formula	symmetry	system	functional	remark	result
double perovskite Cs2NaBiBr6	-	-	r²SCAN+rVV10	the crystal is unstable	energy to give off solid Br 1.13 eV per Br atom
CsPdBr3	Pm-3m	-	r²SCAN+rVV10	-	energy to give off solid Br 0.73 eV per Br atom; mass that the first step gives off as Br 33.4 %
Ba2PdBr2	P-3m1	-	optB86b-vdW	the crystal is unstable	energy to give off solid Br 2.49 eV per Br atom
vacancy-ordered double perovskite Cs2PtBr6	Fm-3m	-	rev-vdW-DF2	-	energy to give off solid Br 0.60 eV per Br atom
Rb2PdBr4	Cmce	-	r²SCAN+rVV10	-	energy to give off solid Br 0.69 eV per Br atom; mass that the first step gives off as Br 26.8 %
Fe2HfBr10	P2/c	-	r²SCAN+rVV10	-	energy to give off solid Br 0.51 eV per Br atom; mass that the first step gives off as Br 7.3 %
PdS2Br6	P-1	-	r²SCAN+rVV10	the crystal is unstable	energy to give off solid Br -0.14 eV per Br atom
FeAlBr6	R3	species: Br	r2SCAN	-	energy to give off solid Br 0.42 eV per Br atom; mass that the first step gives off as Br 5.7 %